Computed values

Formula & Space group & System & Functional & Remark & Result \\
\hline
CaSnS2 & P4/nmm & (101) surface, 7.6 Å film & GGA-PBEsol & - & ionization potential 5.27 eV \\
Y₃GeC & No. 63 & - & LDA & - & density of states within about 0.4 eV of the Fermi level 0.766 states/eV per atom \\
CdAt2 & - & neutral At-on-Cd antisite in a sheet, 36-atom cell & HSE & - & electron affinity 4.80 eV \\
Nb2VPt & P42/mmc & Hf substituting for V, 1 in 8 & GGA-PBEsol & doubtful & density of states within about 0.4 eV of the Fermi level 1.080 states/eV per atom; spin polarisation near the Fermi level 0.10 %; largest spin moment on one atom 0.698 μB \\
rock-salt InAs & No. 225 & Ir_In, 1 in every 16 substituted & r2SCAN-L & doubtful: it includes the strain energy of another functional's geometry & substitution energy -0.13 eV \\
Ga3As2Sb & P31m & (10-10) surface, 12.3 Å film & TASK & - & electron affinity 3.35 eV \\
Ru₂CoNi₂Al₅(110) & No. 123 & t_film = 8.3 Å & HSE & doubtful & work function 4.92 eV \\
Ti₈AgAuGa₆ & No. 139 & - & SCAN+rVV10 & doubtful: the cell may not be fully relaxed & volume 15.4 Å³ per atom \\